DFT results

[PBE+D3(BJ)] monoclinic CuITe2 (space group P21/c), +2.25% shear strain between [001] and [010] (remark: doubtful: it relaxed to a cell whose proportions differ from the given one's by over 8%): reciprocal of the direction-averaged inverse hole effective mass = 0.718 mₑ, E_strained − E_unstrained = 0.723 meV atom⁻¹, τ = 0.352 GPa
[PBEsol] alpha-gallia (space group R-3c): reciprocal of the direction-averaged inverse hole effective mass = 1.351 mₑ
[PBEsol] buetschliite (C2CaK2O6), +1.5% uniaxial strain along [1-100]: reciprocal of the direction-averaged inverse hole effective mass = 2.231 mₑ, E_strained − E_unstrained = 0.812 meV atom⁻¹, uniaxial stress (+ tensile, − compressive) = 1.436 GPa
[r2SCAN] tetragonal BaMoO8SrW (space group I-4): reciprocal of the direction-averaged inverse hole effective mass = 2.774 mₑ
[vdW-DF-cx] hexagonal CFNaO3Zn (space group P-6m2) (remark: doubtful): reciprocal of the direction-averaged inverse hole effective mass = 2.518 mₑ
[PBEsol] Na2MgF4 (space group I4/mmm): reciprocal of the direction-averaged inverse hole effective mass = 3.284 mₑ, G_Hill = 32.75 GPa, Young's modulus (Voigt–Reuss–Hill average) = 82.95 GPa, c11 = 123.0 GPa, c12 = 21.35 GPa
[r2SCAN] tetragonal AlPO4 (aluminum orthophosphate) (space group I-4): reciprocal of the direction-averaged inverse hole effective mass = 4.385 mₑ
[LDA] tetragonal Br2ClNaSn (space group P4/mmm): reciprocal of the direction-averaged inverse hole effective mass = 0.052 mₑ
[PW91] α-calcium fluoride, +1% biaxial strain in the (001) plane: reciprocal of the direction-averaged inverse hole effective mass = 2.028 mₑ
[rSCAN] orthorhombic Ba2O6ScTa (space group Pmm2), +3% uniaxial strain along [100] (remark: doubtful): reciprocal of the direction-averaged inverse hole effective mass = 1.655 mₑ
[r2SCAN] monoclinic AlB2In3N6 (space group Cm), at 10 GPa: reciprocal of the direction-averaged inverse hole effective mass = 0.520 mₑ
[PBEsol] fluorite-type strontium chloride (space group Fm-3m), +1% biaxial strain in the (001) plane: reciprocal of the direction-averaged inverse hole effective mass = 1.003 mₑ, E_strained − E_unstrained = 1.348 meV atom⁻¹, average in-plane stress (σxx + σyy)/2 (tensile > 0) = 0.801 GPa
[PBE] orthorhombic Al2LuO6Sc (space group Pmma): reciprocal of the direction-averaged inverse hole effective mass = 1.171 mₑ
[r2SCAN] In4SSe3, freestanding sheet (remark: doubtful): reciprocal of the direction-averaged inverse hole effective mass = 4.330 mₑ
[LDA] monoclinic Y2O3 (yttrium(III) oxide) (space group P21/m), +1.5% biaxial strain in the (010) plane: reciprocal of the direction-averaged inverse hole effective mass = 1.187 mₑ, E_strained − E_unstrained = 6.691 meV atom⁻¹, average in-plane stress (σxx + σyy)/2 (tensile > 0) = 5.376 GPa
[BLYP+U] orthorhombic HfO6Sr2Ti (space group Amm2) (remark: doubtful): reciprocal of the direction-averaged inverse hole effective mass = 1.434 mₑ
[PBEsol] monoclinic GeO8Si3 (space group C2/m): reciprocal of the direction-averaged inverse hole effective mass = 1.250 mₑ
[r2SCAN] monoclinic GeN8Si5 (space group Cc), -2.4% uniaxial strain along [100], other dimensions held: reciprocal of the direction-averaged inverse hole effective mass = 1.454 mₑ, uniaxial stress (+ tensile, − compressive) = -10.00 GPa
[r²SCAN+D3(BJ)] rhombohedral Mg6S7Zn (space group R-3m): reciprocal of the direction-averaged inverse hole effective mass = 0.870 mₑ
[vdW-DF-C09] tetragonal Hf3S8Ti (space group P-4m2): reciprocal of the direction-averaged inverse hole effective mass = 0.281 mₑ
[r2SCAN] Sc2YInO6 (space group R3), +1.5% biaxial strain in the (0001) plane, other dimensions held (remark: doubtful): reciprocal of the direction-averaged inverse hole effective mass = 1.421 mₑ
[PBE] orthorhombic Cd3Hg3Mg2S8 (space group P222): reciprocal of the direction-averaged inverse hole effective mass = 0.299 mₑ
[PBE+SOC] rutile GeO2 (space group P42/mnm), at 6 GPa: reciprocal of the direction-averaged inverse hole effective mass = 1.225 mₑ
[PBEsol+D3] Sb2Te3 (antimony tritelluride), freestanding sheet: reciprocal of the direction-averaged inverse hole effective mass = 0.957 mₑ
[PBE+D3(BJ)] trigonal S6Sn2Ti (space group P-3m1), +0.8% biaxial strain in the (0001) plane: reciprocal of the direction-averaged inverse hole effective mass = 0.868 mₑ, E_strained − E_unstrained = 1.214 meV atom⁻¹, average in-plane stress (σxx + σyy)/2 (tensile > 0) = 1.224 GPa
[PBE] tetragonal AlInP2 (space group P-4m2), -2% uniaxial strain along [001]: reciprocal of the direction-averaged inverse hole effective mass = 0.248 mₑ, E_strained − E_unstrained = 1.958 meV atom⁻¹, uniaxial stress (+ tensile, − compressive) = -1.288 GPa
[PBEsol+U] orthorhombic HfO6Pb2Ti (space group Pmm2) (remark: doubtful): reciprocal of the direction-averaged inverse hole effective mass = 0.506 mₑ
[r2SCAN] rock-salt KBr (space group Fm-3m), at 1 GPa: reciprocal of the direction-averaged inverse hole effective mass = 1.306 mₑ, temperature of fusion (T_fus) = 1145 K; vs measured: KBr (cubic, Fm-3m) at ambient pressure: melting point 730 °C (single crystal)
[PBEsol] Mg2Zn3O5 (space group R3m): reciprocal of the direction-averaged inverse hole effective mass = 0.792 mₑ
[PBE] Zn4SnSiO8 (space group I-4) (remark: doubtful): reciprocal of the direction-averaged inverse hole effective mass = 3.795 mₑ
[PBEsol] rhombohedral Al4GaN5 (space group R-3m): reciprocal of the direction-averaged inverse hole effective mass = 0.939 mₑ
[WC] rhombohedral HLiNb2O6 (space group R3): reciprocal of the direction-averaged inverse hole effective mass = 1.671 mₑ